Computed values

underdense amorphous InGaZnO4 of density 5.53 g/cm³, Zn atom (bonded to 4 O; 2.47 Å from the defect) at an O vacancy holding one H (charge -1; as H on metal; the missing O was bonded to 1 Ga and 2 Zn; nearest metals Zn at 1.8 Å, Zn at 2.5 Å, Ga at 2.7 Å, Zn at 3.4 Å and Ga at 3.8 Å)
functional: r2SCAN meta-GGA
remark: such values missed their lab check; a learned potential made the glass; metals trap two of the electrons, and in HSE06 such forms are almost never as stable as charge +1
⁶⁷Zn C_Q: -34.9 MHz
η_Q: 0.44

amorphous 1:1:4 indium-gallium-zinc oxide, Zn atom (bonded to 4 O; 3.74 Å from the defect) at an O vacancy holding one H (charge -1; as H on metal; the missing O was bonded to 4 Zn; nearest metals Zn at 1.5 Å, Zn at 1.7 Å, In at 2.1 Å, Zn at 2.7 Å and Zn at 3.3 Å)
functional: LAK on r²SCAN geometries
remark: such values missed their lab check; a learned potential made the glass; it may ionize in a larger cell; metals trap two of the electrons, and in HSE06 such forms are almost never as stable as charge +1
⁶⁷Zn C_Q: -15.0 MHz

amorphous In-Ga-Zn oxide (In:Ga:Zn = 1:3:6), Zn atom (bonded to 4 O; 3.67 Å from the defect) at interstitial H (charge +1; as a hydroxyl; nearest metals Zn at 2.5 Å, Zn at 2.5 Å, Zn at 2.5 Å, In at 2.6 Å and Zn at 3.1 Å)
functional: HSE06 on r²SCAN geometries
remark: such values missed their lab check; a learned potential made the glass
⁶⁷Zn C_Q: 25.4 MHz

amorphous 5:1:6 indium-gallium-zinc oxide, Zn atom (bonded to 4 O; 3.61 Å from the defect) at interstitial H (charge +1; as a hydroxyl; nearest metals Zn at 2.6 Å, Ga at 2.7 Å, Zn at 2.8 Å, Zn at 2.8 Å and In at 2.9 Å)
functional: LAK on r²SCAN geometries
remark: such values missed their lab check; a learned potential made the glass
⁶⁷Zn C_Q: -17.1 MHz

amorphous InZnO_x (In/Zn = 1/3), Zn atom (neighbours O at 1.91, 1.94, 2.05 and 2.07 Å; nearest metal Zn at 2.86 Å; 2.52 Å from the defect) at interstitial H (charge +1; as a hydroxyl; nearest metals Zn at 2.5 Å, Zn at 2.5 Å, Zn at 2.5 Å, Zn at 2.6 Å and Zn at 2.7 Å)
functional: LAK on r²SCAN geometries
remark: such values missed their lab check; a learned potential made the glass
⁶⁷Zn C_Q: 25.0 MHz
η_Q: 0.53

amorphous In-Ga-Zn oxide (In:Ga:Zn = 1:1:2), Zn atom (bonded to 5 O; 3.01 Å from the defect) at interstitial H (charge -1; as H on metal; nearest metals Zn at 1.7 Å, Zn at 1.7 Å, Zn at 2.7 Å, In at 2.9 Å and Zn at 3.0 Å)
functional: HSE06 on r²SCAN geometries
remark: such values missed their lab check; a learned potential made the glass; usually not the lowest form at this charge
⁶⁷Zn C_Q: 10.3 MHz

amorphous 2:1:1 indium-gallium-zinc oxide, Zn atom (bonded to 4 O; 2.60 Å from the defect) at an O vacancy holding one H (charge +1; as H on metal; the missing O was bonded to 3 In and 1 Zn; nearest metals In at 1.9 Å, In at 2.5 Å, Zn at 2.6 Å, In at 2.7 Å and In at 3.3 Å)
functional: HSE06 on r²SCAN geometries
remark: such values missed their lab check; a learned potential made the glass; includes a lasting rearrangement of the glass
⁶⁷Zn C_Q: -30.2 MHz

amorphous 4:2:3 indium-gallium-zinc oxide, Zn atom (bonded to 3 O; to 4 O without the defect; 2.61 Å from the defect) at an O vacancy (charge +2; the missing O was bonded to 2 In and 2 Zn; nearest metals Zn at 2.3 Å, In at 2.5 Å, Zn at 2.6 Å, In at 3.1 Å and In at 3.3 Å)
functional: HSE06 on r²SCAN geometries
remark: such values missed their lab check; a learned potential made the glass
⁶⁷Zn C_Q: 55.5 MHz

amorphous InZnO_x (In/Zn = 1/1), Zn atom (bonded to 5 O at 1.93 to 2.13 Å), defect-free, quenched sample 3
functional: HSE06 on r²SCAN geometries
remark: such values missed their lab check; a learned potential made the glass
⁶⁷Zn C_Q: 9.8 MHz